{"compound": "rock-salt MgS", "space_group": "Fm-3m", "system": "neutral S vacancy, 54-atom cell, Mg-rich", "method": "PBE", "defect formation enthalpy ΔHf [eV]": 1.29}